Simulation summary

r2SCAN+SOC gives a (100)-oriented surface of GaRuMg (space group No. 38) (6.3 Å slab) a mean density of states in a window of roughly ±0.2 eV centred on E_F of 0.729 states/eV per atom. HSE06 predicts that BiSnIn2Au2 (space group No. 160) has a mean density of states in a window of roughly ±0.2 eV centred on E_F of 0.283 states/eV per atom. LDA predicts that Al3AgMn2 (space group No. 123) has a mean density of states in a window of roughly ±0.2 eV centred on E_F of 0.418 states/eV per atom, a spin polarisation near the Fermi level of -25.09 % and a maximum local spin moment of 2.595 μB. LDA (VWN) gives the (110) surface of VMo (space group Pm-3m) (6.4 Å film) a mean density of states in a window of roughly ±0.2 eV centred on E_F of 1.305 states/eV per atom. PBEsol predicts that the (101) surface of Hf4FeSi (space group P4/mcc) (6.1 Å film) has a mean density of states in a window of roughly ±0.2 eV centred on E_F of 1.206 states/eV per atom. vdW-DF-C09 predicts that a 2D form of W3NbS7Se (space group No. 8) (1-layer) has a mean density of states in a window of roughly ±0.2 eV centred on E_F of 0.284 states/eV per atom. r2SCAN+D3(BJ)-ATM predicts that the (110) surface of Hf3ZnO (space group Cmcm) (6.4 Å film) has a mean density of states in a window of roughly ±0.2 eV centred on E_F of 0.981 states/eV per atom. r2SCAN predicts that the (001) surface of WMo2Si6 (space group Fmmm) (6.8 Å film) has a mean density of states in a window of roughly ±0.2 eV centred on E_F of 0.538 states/eV per atom. HSE06 predicts that a (001) film of Au2SnBi (about 8 Å thick ({10-10} on the underlying hexagonal axes), with Sb for the outermost Bi) has a mean density of states in a window of roughly ±0.2 eV centred on E_F of 0.331 states/eV per atom. r2SCAN+D3(BJ) predicts that a (010)-oriented surface of orthorhombic copper germanium selenide (11.7 Å slab) has a mean density of states in a window of roughly ±0.2 eV centred on E_F of 0.101 states/eV per atom. HSE06 predicts that the (001) surface of Sr2AlO4 (space group I4/mmm) (12.4 Å film) has a mean density of states in a window of roughly ±0.2 eV centred on E_F of 0.743 states/eV per atom. vdW-DF gives a slab model of the (101) surface of Al4Cr (approximately 12 Å in thickness, {215}-oriented in the parent tetragonal frame, gold in place of the outermost aluminum) a mean density of states in a window of roughly ±0.2 eV centred on E_F of 0.562 states/eV per atom, a spin polarisation near the Fermi level of -10.59 % and a maximum local spin moment of 2.992 μB. BEEF-vdW predicts that a (10-10) film of Sc3Pt2Ga3 (about 12 Å thick (on the ordered crystal's own axes)) has a mean density of states in a window of roughly ±0.2 eV centred on E_F of 0.559 states/eV per atom. GAM gives SnVNbTi (space group No. 216) (remark: doubtful) a mean density of states in a window of roughly ±0.2 eV centred on E_F of 0.437 states/eV per atom, an average band velocity magnitude at E_F of 2.333 10⁵ m/s, a spin polarisation near the Fermi level of -8.84 % and a maximum local spin moment of 1.296 μB. r2SCAN gives a (010)-oriented surface of InCu2Se2S (space group No. 9) (5.9 Å slab) a mean density of states in a window of roughly ±0.2 eV centred on E_F of 0.836 states/eV per atom. HSE06 gives a slab model of the (001) surface of PtIr (thickness ≈ 8 Å, Rh substituted for the outermost Ir) a mean density of states in a window of roughly ±0.2 eV centred on E_F of 0.783 states/eV per atom.